{"compound": "amorphous InGaZnO4 of low density (4.75 g/cm³)", "system": "O atom (neighbours Ga at 1.86 Å (which has 4 O), Zn at 1.99 Å (4 O), In at 2.34 Å (6 O), In at 2.44 Å (5 O); 2.9 Å from the defect) at an O vacancy holding one H (charge -1; as H on metal; the missing O was bonded to 2 In and 1 Zn; nearest metals Zn at 1.8 Å, In at 2.3 Å, In at 2.3 Å, Ga at 3.2 Å and Ga at 3.7 Å)", "method": "r2SCAN ΔSCF", "remark": "not checked against measurements; a learned potential made the glass; metals trap two of the electrons, and in HSE06 such forms are almost never as stable as charge +1; without the cell's charged background, about 0.2 eV higher per unit of positive charge", "core-level O 1s binding-energy shift (relative to its element's mean in the defect-free film) [eV]": -0.58}